Calculated properties

r²SCAN+U run on cubic MnK2F6 finished: magnetic ordering temperature in the mean-field approximation = 0.84 K, Curie–Weiss θ = -2.5 K, width of the magnon spectrum = 0.29 meV, highest magnon speed = 0.18 km s⁻¹